Computed values

triclinic Sc₂Cs₄S₅ (space group P1̄, #2), (001) surface plane
functional: r²SCAN
surface energy: 0.2 J/m^2

monoclinic Bi₂In₂RbCs₅As₂ (space group Cm, #8), (100) surface plane
functional: r2SCAN+rVV10
remark: may be polar
surface energy: 0.3 J/m^2

CaPb4Se5 (space group I4/mmm), (001) surface
functional: r2SCAN+rVV10
surface energy: 0.4 J/m^2

triclinic SnCu₂PbCaTe₄ (space group P1, #1), (100) surface plane
functional: r2SCAN+rVV10
surface energy: 0.5 J/m^2

CaSn4Te5 (space group I4/m), (110) surface
functional: r2SCAN+rVV10
surface energy: 0.4 J/m^2

Ba5PdHf4O14 (space group P4/m), (001) surface
functional: r2SCAN+rVV10
surface energy: 1.4 J/m^2

cubic BiMgCs (space group P2₁3, #198), (111) surface plane
functional: r²SCAN
remark: may be polar
surface energy: 0.3 J/m^2

monoclinic trilithium tantalate (space group C2/m, #12), (110) surface plane
functional: GGA-PBEsol
surface energy: 0.8 J/m^2

monoclinic lead metatantalate (space group Pm, #6), (102̄) surface plane
functional: r²SCAN
surface energy: 1.0 J/m^2

rhombohedral CuNi₂Ba₂ (space group R3̄m, #166), (0001) surface plane, no spin
functional: r²SCAN
surface energy: 0.2 J/m^2

tetragonal NiTcSc₂ (space group P4/mmm, #123), (001) surface plane
functional: r²SCAN
surface energy: 1.8 J/m^2

monoclinic TiGaAcSrO₆ (space group P2₁/m, #11), (112) surface plane
functional: r²SCAN
surface energy: 1.3 J/m^2